When an O atom (bonded to 1 In and 2 Ga at 1.82 to 2.12 Å) in amorphous In-Ga mixed oxide with a molar In-to-Ga ratio of 1:1 (no defects, quench #4) is calculated with LAK on r2SCAN geometries (remark: such values missed their lab check; a learned potential made the glass), the quadrupole coupling C_Q of ¹⁷O is 4.63 MHz.

When an O atom (bonded to 4 Zn; 3.11 Å from the defect) at an O vacancy holding two H (charge 0; as two H on metals; the missing O was bonded to 1 Ga and 2 Zn; nearest metals Zn at 1.8 Å, Zn at 1.9 Å, Ga at 2.4 Å, Zn at 3.3 Å and Ga at 3.3 Å) in amorphous In-Ga-Zn-O (In:Ga:Zn = 1:1:4) is calculated with HSE06 on r2SCAN geometries (remark: such values missed their lab check; a learned potential made the glass; the sign means little, as η is near 1), the quadrupole coupling C_Q of ¹⁷O is -2.31 MHz.

We ran LAK on r2SCAN geometries on an O atom (bonded to 2 In, 1 Ga and 1 Zn; 3.33 Å from the defect) at interstitial H (charge -1; as H on metal; nearest metals Zn at 1.6 Å, Zn at 1.8 Å, In at 2.7 Å, In at 2.7 Å and Zn at 3.2 Å) in a-InGaZnO4 (remark: such values missed their lab check; a learned potential made the glass; usually not the lowest form at this charge; includes a lasting rearrangement of the glass) and found that its quadrupole coupling C_Q of ¹⁷O is 1.89 MHz.

We ran DFT (r2SCAN) on an O atom (bonded to 2 Ga and 1 Zn; 3.19 Å from the defect) at an O vacancy holding one H (charge -1; as H on metal; the missing O was bonded to 2 Ga and 1 Zn; nearest metals Ga at 1.2 Å, Ga at 1.8 Å, Zn at 2.5 Å, Ga at 3.3 Å and Ga at 3.3 Å) in amorphous Ga-Zn mixed oxide with a molar Ga-to-Zn ratio of 5:1 (remark: such values missed their lab check; a learned potential made the glass; metals trap two of the electrons, and in HSE06 such forms are almost never as stable as charge +1) and found that its quadrupole coupling C_Q of ¹⁷O is 5.55 MHz and its field-gradient asymmetry η is 0.36.

When an O atom (bonded to 2 In and 2 Zn; 2.84 Å from the defect) at interstitial H (charge +1; as a hydroxyl; nearest metals Zn at 2.5 Å, Zn at 2.6 Å, In at 2.6 Å, In at 2.6 Å and Zn at 2.8 Å) in amorphous In-Zn mixed oxide with a molar In-to-Zn ratio of 1:2 is calculated with DFT (r2SCAN) (remark: such values missed their lab check; a learned potential made the glass), the quadrupole coupling C_Q of ¹⁷O is 2.61 MHz and the field-gradient asymmetry η is 0.69.

We ran r2SCAN with semicore states on an O atom (bonded to 3 In and 1 Ga at 1.99 to 2.46 Å) in amorphous In-Ga-Zn-O (In:Ga:Zn = 10:1:1) (no defects, quench #3) (remark: such values missed their lab check; a learned potential made the glass) and found that its quadrupole coupling C_Q of ¹⁷O is 1.21 MHz.

We ran DFT (r2SCAN) on an O atom (bonded to 4 In at 2.12 to 2.25 Å) in amorphous In-Ga mixed oxide with a molar In-to-Ga ratio of 3:1 (no defects, quench #3) (remark: such values missed their lab check; a learned potential made the glass; the sign means little, as η is near 1) and found that its quadrupole coupling C_Q of ¹⁷O is -1.47 MHz and its field-gradient asymmetry η is 0.92.

We ran HSE06 on r2SCAN geometries on an O atom (bonded to 1 Ga and 3 Zn at 1.87 to 2.13 Å) in amorphous In-Ga-Zn oxide (In:Ga:Zn = 1:3:6) (defect-free, quenched sample 4) (remark: such values missed their lab check; a learned potential made the glass) and found that its quadrupole coupling C_Q of ¹⁷O is 0.91 MHz.

We ran DFT (r2SCAN) on an O atom (bonded to 3 In and 1 Zn at 2.09 to 2.30 Å) in amorphous In-Ga-Zn-O (In:Ga:Zn = 5:1:3) (no defects, quench #2) (remark: such values missed their lab check; a learned potential made the glass) and found that its quadrupole coupling C_Q of ¹⁷O is 3.71 MHz and its field-gradient asymmetry η is 0.54.

When an O atom (bonded to 1 Ga and 3 Zn; 3.28 Å from the defect) at an O vacancy holding one H (charge +1; as H on metal; the missing O was bonded to 1 In, 1 Ga and 2 Zn; nearest metals Zn at 1.9 Å, Ga at 1.9 Å, In at 2.2 Å, Zn at 2.4 Å and In at 3.4 Å) in amorphous In-Ga-Zn oxide (In:Ga:Zn = 1:1:2) is calculated with LAK on r2SCAN geometries (remark: such values missed their lab check; a learned potential made the glass), the quadrupole coupling C_Q of ¹⁷O is 2.09 MHz.

We ran LAK on r2SCAN geometries on an O atom (bonded to 2 In and 1 Zn; 2.75 Å from the defect) at an O vacancy holding two H (charge 0; as two H on metals; the missing O was bonded to 4 In and 1 Zn; nearest metals Zn at 1.7 Å, In at 2.4 Å, In at 2.6 Å, In at 2.7 Å and In at 2.7 Å) in amorphous In-Zn mixed oxide with a molar In-to-Zn ratio of 5:1 (remark: such values missed their lab check; a learned potential made the glass) and found that its quadrupole coupling C_Q of ¹⁷O is 4.68 MHz.

We ran HSE06 on r2SCAN geometries on an O atom (bonded to 2 In and 2 Zn; 3.71 Å from the defect) at interstitial H (charge -1; as H on metal; nearest metals Zn at 1.8 Å, In at 1.8 Å, In at 2.8 Å, Ga at 2.9 Å and In at 3.0 Å) in amorphous In-Ga-Zn-O (In:Ga:Zn = 4:1:1) (remark: such values missed their lab check; a learned potential made the glass; usually not the lowest form at this charge) and found that its quadrupole coupling C_Q of ¹⁷O is 2.89 MHz.

When an O atom (bonded to 2 In and 1 Ga; 3.60 Å from the defect) at interstitial H (charge +1; as a hydroxyl; nearest metals Ga at 2.4 Å, In at 2.6 Å, In at 2.6 Å, Zn at 2.7 Å and In at 2.8 Å) in amorphous In-Ga-Zn oxide (In:Ga:Zn = 3:1:2) is calculated with LAK on r2SCAN geometries (remark: such values missed their lab check; a learned potential made the glass), the quadrupole coupling C_Q of ¹⁷O is 5.26 MHz.

We ran HSE06 on r2SCAN geometries on an O atom (bonded to 1 In, 2 Ga and 1 Zn; 3.17 Å from the defect) at interstitial H (charge -1; as a hydroxyl; nearest metals Zn at 2.3 Å, Ga at 2.4 Å, Zn at 2.9 Å, In at 2.9 Å and Ga at 3.0 Å) in amorphous In-Ga-Zn-O (In:Ga:Zn = 1:2:1) (remark: such values missed their lab check; a learned potential made the glass; metals trap two of the electrons, and in HSE06 such forms are almost never as stable as charge +1; includes a lasting rearrangement of the glass) and found that its quadrupole coupling C_Q of ¹⁷O is -3.28 MHz.

We ran LAK on r2SCAN geometries on an O atom (bonded to 4 In at 2.05 to 2.34 Å) in a-In2O3 (no defects, quench #1) (remark: such values missed their lab check; a learned potential made the glass; the sign means little, as η is near 1) and found that its quadrupole coupling C_Q of ¹⁷O is -3.07 MHz.

When an O atom (bonded to 1 In, 1 Ga and 1 Zn; 2.80 Å from the defect) at an O vacancy (charge +2; the missing O was bonded to 4 In; nearest metals In at 2.1 Å, In at 2.5 Å, In at 2.6 Å, In at 2.7 Å and Zn at 3.6 Å) in amorphous In-Ga-Zn oxide (In:Ga:Zn = 2:1:1) is calculated with HSE06 on r2SCAN geometries (remark: such values missed their lab check; a learned potential made the glass), the quadrupole coupling C_Q of ¹⁷O is 3.96 MHz.

We ran DFT (r2SCAN) on an O atom (bonded to 3 In and 1 Ga; 3.17 Å from the defect) at interstitial H (charge -1; as H on metal; nearest metals In at 1.9 Å, In at 1.9 Å, Zn at 3.5 Å, Zn at 3.5 Å and In at 3.6 Å) in amorphous In-Ga-Zn-O (In:Ga:Zn = 4:2:3) (remark: such values missed their lab check; a learned potential made the glass; usually not the lowest form at this charge; includes a lasting rearrangement of the glass) and found that its quadrupole coupling C_Q of ¹⁷O is -1.94 MHz and its field-gradient asymmetry η is 0.41.

We ran HSE06 on r2SCAN geometries on an O atom (bonded to 1 In, 1 Ga and 1 Zn; 2.92 Å from the defect) at an O vacancy holding two H (charge +2; as one H on metal and a hydroxyl; the missing O was bonded to 2 In, 1 Ga and 1 Zn; nearest metals Ga at 1.7 Å, In at 2.2 Å, Zn at 2.6 Å, In at 2.7 Å and Ga at 3.7 Å) in amorphous In-Ga-Zn-O (In:Ga:Zn = 1:3:2) (remark: such values missed their lab check; a learned potential made the glass) and found that its quadrupole coupling C_Q of ¹⁷O is 5.09 MHz.

We ran DFT (r2SCAN) on an O atom (bonded to 1 In and 3 Zn; 3.78 Å from the defect) at interstitial H (charge -1; as a hydroxyl; nearest metals Zn at 2.0 Å, Zn at 2.2 Å, Zn at 2.6 Å, In at 2.6 Å and Zn at 2.7 Å) in amorphous In-Zn mixed oxide with a molar In-to-Zn ratio of 1:3 (remark: such values missed their lab check; a learned potential made the glass; it may ionize in a larger cell; metals trap two of the electrons, and in HSE06 such forms are almost never as stable as charge +1) and found that its quadrupole coupling C_Q of ¹⁷O is 2.55 MHz and its field-gradient asymmetry η is 0.39.

We ran DFT (r2SCAN) on an O atom (bonded to 2 In and 2 Zn; 3.80 Å from the defect) at an O vacancy holding one H (charge +1; as H on metal; the missing O was bonded to 2 In and 1 Zn; nearest metals Zn at 1.9 Å, In at 1.9 Å, In at 2.1 Å, Zn at 3.4 Å and Zn at 3.5 Å) in amorphous In-Zn mixed oxide with a molar In-to-Zn ratio of 1:1 (remark: such values missed their lab check; a learned potential made the glass) and found that its quadrupole coupling C_Q of ¹⁷O is -2.37 MHz and its field-gradient asymmetry η is 0.52.

When an O atom (bonded to 3 Ga at 1.88 to 1.96 Å) in a-Ga2O3 (no defects, quench #2) is calculated with DFT (r2SCAN) (remark: such values missed their lab check; a learned potential made the glass), the quadrupole coupling C_Q of ¹⁷O is 5.58 MHz and the field-gradient asymmetry η is 0.53.

When an O atom (bonded to 1 In and 2 Ga; 2.70 Å from the defect) at an O vacancy (charge +2; the missing O was bonded to 2 In and 1 Ga; nearest metals In at 2.2 Å, Ga at 2.3 Å, In at 2.6 Å, In at 3.0 Å and Ga at 3.4 Å) in amorphous In-Ga-Zn oxide (In:Ga:Zn = 3:2:1) is calculated with DFT (r2SCAN) (remark: such values missed their lab check; a learned potential made the glass), the quadrupole coupling C_Q of ¹⁷O is 5.54 MHz and the field-gradient asymmetry η is 0.57.

When an O atom (bonded to 2 In and 1 Ga at 1.88 to 2.28 Å) in amorphous In-Ga-Zn oxide (In:Ga:Zn = 3:1:1) (defect-free, quenched sample 2) is calculated with LAK on r2SCAN geometries (remark: such values missed their lab check; a learned potential made the glass), the quadrupole coupling C_Q of ¹⁷O is 3.45 MHz.

When an O atom (bonded to 2 In and 2 Zn at 2.02 to 2.25 Å) in amorphous In-Ga-Zn oxide (In:Ga:Zn = 2:1:2) (defect-free, quenched sample 2) is calculated with HSE06 on r2SCAN geometries (remark: such values missed their lab check; a learned potential made the glass; the sign means little, as η is near 1), the quadrupole coupling C_Q of ¹⁷O is -2.60 MHz.